Within r2SCAN+rVV10, the Y$_\text{Al}$ defect in tetragonal ordered AlSb$_{0.5}$As$_{0.5}$ in P$\bar{4}$m2 (alloy with an ordered atomic arrangement) is found to have a Bader charge of the Y atom (defect charge 0) of 1.75 e.
A top Y atom (originally bonded to 5 O) carrying 3 CH3COO (the surface has 3 H on its O atoms) on bare bixbyite-type Y$_2$O$_3$(111) (surface area of 1.94 nm² per cell) was studied in r2SCAN+rVV10 (remark: a state may be metastable), where its Bader charge of the Y atom equals 2.22 e, its total Bader charge of the ligands equals -2.49 e, its outward displacement of the Y atom equals -0.01 Å, its length of the Y atom's shortest bond to the surface equals 2.12 Å and its number of the Y atom's remaining bonds to the surface equals 3.
Within r²SCAN, the Y$_\text{Zn}$ defect in cubic ordered Mg$_{0.25}$Zn$_{0.75}$Se in P$\bar{4}$3m (alloy with an ordered atomic arrangement) is found to have a Bader charge of the Y atom (defect charge +1) of 1.95 e.